Relaxed structures from a DFT study of the aqueous cleavage of the Ta-O bond of TaO(OH)2-OTaO(OH)2 (a cluster model of Ta2O5) by H3PO4; 1 further explicit water

They can include metastable forms and fragments. Learned potentials proposed many of the starting structures.

The reactants' complex (9 H, 12 O, 1 P and 2 Ta atoms, singlet), relaxed in B3LYP-D4 in a continuum of water:
24
pbc="F F F"
O 0.475 1.724 -1.416
Ta 1.361 1.867 0.125
O 3.284 2.121 0.019
O 0.971 3.678 0.664
O 0.449 1.006 1.631
Ta -0.787 -0.311 2.248
O -2.296 -0.067 1.327
O -1.07 -0.224 4.144
O -0.119 -2.03 1.747
O -1.712 -2.391 -2.883
P -1.205 -1.369 -1.789
O -0.876 -0.066 -2.583
O -2.522 -1.185 -0.974
O -0.046 -1.86 -0.979
O 1.997 -0.269 -0.324
H 3.843 1.67 -0.632
H 0.325 4.263 0.24
H -1.909 -0.038 4.596
H -0.109 -2.224 0.775
H -1.057 -2.626 -3.564
H -0.319 0.659 -2.098
H -2.438 -0.723 -0.062
H 2.512 -0.719 0.364
H 1.251 -0.885 -0.573

The products' complex (9 H, 12 O, 1 P and 2 Ta atoms, singlet), relaxed in B3LYP-D4 in a continuum of water:
24
pbc="F F F"
O -1.333 -1.508 -0.287
Ta -0.227 -2.412 0.798
O 1.501 -2.355 0.013
O -0.758 -4.238 1.063
O -0.178 -1.51 2.471
Ta 0.013 2.044 0.863
O -0.654 3.657 0.839
O -0.487 1.164 2.55
O -1.876 1.039 0.213
O 1.224 1.346 -3.37
P 0.919 0.506 -2.06
O 2.064 -0.346 -1.631
O -0.36 -0.331 -2.449
O 0.505 1.589 -1.05
O 1.864 2.258 1.363
H 1.76 -1.624 -0.62
H -1.538 -4.654 0.662
H -1.34 1.363 2.966
H -1.757 0.054 0.066
H 1.632 0.842 -4.095
H -0.298 -0.524 2.552
H -0.749 -0.855 -1.683
H 2.324 3.107 1.443
H -2.248 1.386 -0.616

An intermediate (9 H, 12 O, 1 P and 2 Ta atoms, singlet), relaxed in B3LYP-D4 in a continuum of water:
24
pbc="F F F"
O -3.559 -0.185 1.581
Ta -2.121 0.653 0.619
O -1.255 2.062 1.537
O -3.283 1.688 -0.51
O -1.03 -0.111 -0.663
Ta 0.728 -0.872 -1.37
O -0.073 -0.795 -3.121
O 0.347 -2.637 -0.758
O 2.459 -1.351 -2.095
O 1.512 1.036 -1.053
P 1.939 0.927 0.452
O 1.402 1.971 1.365
O 3.526 1.005 0.545
O 1.473 -0.542 0.696
O -0.896 -0.733 1.926
H -0.251 2.093 1.515
H -3.003 2.187 -1.293
H 0.512 -3.016 0.118
H 3.101 -0.741 -2.489
H -0.994 -0.53 -3.269
H -3.661 -1.137 1.735
H 4 0.361 -0.011
H 0.061 -0.738 1.658
H -0.934 -0.596 2.886

An intermediate (9 H, 12 O, 1 P and 2 Ta atoms, singlet), relaxed in B3LYP-D4 in a continuum of water:
24
pbc="F F F"
O -3.698 0.223 1.96
Ta -2.37 0.594 0.594
O -1.598 2.14 0.99
O -3.652 1.056 -0.785
O -1.155 -0.346 -0.653
Ta 0.618 -0.734 -1.121
O 2.812 -1.291 -1.505
O 0.53 -2.628 -0.878
O 0.531 -0.473 -3.005
O 1.487 1.167 -0.958
P 1.88 1.124 0.565
O 1.006 2.167 1.358
O 3.307 1.329 0.897
O 1.316 -0.336 0.826
O -1.106 -0.613 2.009
H 3.256 -1.825 -0.825
H -3.478 1.725 -1.464
H 1.219 -3.307 -0.824
H 0.991 0.119 -3.619
H 3.431 -0.577 -1.734
H -3.981 -0.667 2.22
H 0.011 2.152 1.192
H -0.138 -0.567 1.806
H -1.22 -0.429 2.956

An intermediate (9 H, 12 O, 1 P and 2 Ta atoms, singlet), relaxed in B3LYP-D4 in a continuum of water:
24
pbc="F F F"
O -3.797 0.444 1.74
Ta -2.383 0.723 0.439
O -1.584 2.261 0.808
O -3.559 1.166 -1.034
O -1.135 -0.342 -0.671
Ta 0.653 -0.796 -0.991
O 2.865 -1.35 -1.227
O 0.567 -2.647 -0.524
O 0.606 -0.763 -2.9
O 1.562 1.062 -0.899
P 1.882 1.127 0.647
O 1 2.257 1.3
O 3.298 1.333 1.02
O 1.268 -0.288 0.988
O -1.237 -0.418 2.008
H 3.062 -2.234 -1.579
H -3.371 1.867 -1.677
H 1.239 -3.241 -0.157
H 1.316 -0.691 -3.555
H 3.436 -0.726 -1.705
H -4.046 -0.425 2.089
H 0.014 2.252 1.088
H -0.257 -0.408 1.861
H -1.399 -0.162 2.93

An intermediate (9 H, 12 O, 1 P and 2 Ta atoms, singlet), relaxed in B3LYP-D4 in a continuum of water:
24
pbc="F F F"
O -2.324 1.877 1.16
Ta -2.071 0.842 -0.45
O -0.65 2.469 -0.961
O -3.149 1.334 -1.734
O -0.473 -0.295 -1.125
Ta 0.853 -1.609 0.047
O 2.044 -2.704 1.042
O 1.237 -2.396 -1.659
O -0.757 -2.378 0.682
O 2.246 -0.043 -0.266
P 1.807 0.873 0.922
O 1.441 2.276 0.583
O 2.978 0.952 1.994
O 0.661 -0.041 1.466
O -2.887 -0.806 0.232
H 0.187 2.46 -0.392
H -0.358 2.505 -1.887
H 1.009 -2.085 -2.548
H -1.646 -1.939 0.626
H 2.995 -2.876 0.967
H -2.781 2.731 1.189
H 3.311 0.088 2.297
H -3.612 -1.248 -0.235
H -0.061 0.012 -1.949

An intermediate (9 H, 12 O, 1 P and 2 Ta atoms, singlet), relaxed in B3LYP-D4 in a continuum of water:
24
pbc="F F F"
O -1.618 -0.519 -2.388
Ta -1.171 -2.083 -1.68
O -1.165 -3.49 -2.981
O -2.45 -2.261 -0.221
O 0.548 -1.836 -0.915
Ta 1.653 -0.609 0.171
O 2.302 -1.628 1.441
O 3.114 -0.531 -1.102
O 2.311 1.38 0.667
O -2.526 0.096 1.184
P -1.306 1.048 0.849
O -1.329 2.23 1.746
O -1.453 1.513 -0.653
O -0.033 0.18 0.961
O 1.206 2.84 2.469
H -1.403 -3.424 -3.92
H -2.488 -3.064 0.327
H 3.098 0.063 -1.869
H 3.24 1.627 0.539
H -2.535 -0.783 0.714
H 1.379 3.784 2.335
H -1.513 0.779 -1.337
H 0.242 2.713 2.27
H 1.896 1.976 1.391

An intermediate (9 H, 12 O, 1 P and 2 Ta atoms, singlet), relaxed in B3LYP-D4 in a continuum of water:
24
pbc="F F F"
O 1.703 1.404 -1.812
Ta 1.114 2.163 -0.312
O 2.358 3.481 0.331
O -0.632 2.928 -0.602
O 0.868 0.803 0.973
Ta -0.264 -0.713 1.612
O -1.083 0.291 3.026
O -1.873 0.282 0.371
O -1.491 -2.21 1.793
O 1.053 -0.999 -2.521
P -0.176 -1.548 -1.71
O -1.465 -0.843 -1.981
O -0.308 -3.046 -2.213
O 0.192 -1.556 -0.216
O 1.166 -1.488 2.623
H 3.194 3.718 -0.102
H -1.084 2.965 -1.46
H -1.881 0.84 3.009
H 1.338 -0.054 -2.266
H -1.622 -2.908 1.135
H -1.88 -0.086 -0.562
H 0.493 -3.593 -2.129
H 2.033 -1.073 2.752
H -1.752 1.245 0.261

An intermediate (9 H, 12 O, 1 P and 2 Ta atoms, singlet), relaxed in B3LYP-D4 in a continuum of water:
24
pbc="F F F"
O 3.735 -0.109 0.322
Ta 1.814 -0.045 0.321
O 1.448 -0.775 2.1
O 1.304 -1.391 -0.691
O 0.106 1.137 0.595
Ta -1.692 1.145 -0.57
O -2.619 2.445 0.154
O -2.83 0.592 -2.034
O -0.381 1.998 -1.836
O -3.097 -2.739 1.175
P -1.87 -1.951 0.931
O -1.017 -2.605 -0.231
O -0.971 -1.933 2.232
O -2.132 -0.473 0.539
O 2 1.544 -1.121
H 1.65 -0.277 2.908
H -0.147 -2.153 -0.438
H -2.571 -0.124 -2.636
H -0.618 2.068 -2.773
H -0.083 1.302 1.535
H 4.304 0.578 0.704
H -0.081 -1.48 2.177
H 2.656 1.44 -1.83
H 1.093 1.809 -1.533

The products' complex (9 H, 12 O, 1 P and 2 Ta atoms, singlet), relaxed in B3LYP-D4 in a continuum of water:
24
pbc="F F F"
O 2.368 3.727 1
Ta 1.204 2.225 0.788
O 0.445 1.572 2.444
O -0.275 2.663 -0.319
O 2.049 0.845 0.034
Ta -1.389 -1.437 0.095
O -1.306 -3.217 0.738
O -1.534 -0.29 1.602
O -3.232 -1.524 -0.399
O -0.475 -1.981 -1.71
P -0.317 -0.549 -2.344
O -0.888 -0.379 -3.697
O 1.207 -0.121 -2.356
O -1.003 0.219 -1.147
O 0.791 -1.424 0.726
H 0.969 1.087 3.103
H -0.679 1.866 -0.757
H -0.886 0.354 1.967
H -3.773 -0.76 -0.655
H -0.804 -4.034 0.613
H 3.326 3.734 0.848
H 1.569 0.203 -1.483
H 1.302 -2.17 0.372
H 1.329 -0.609 0.536
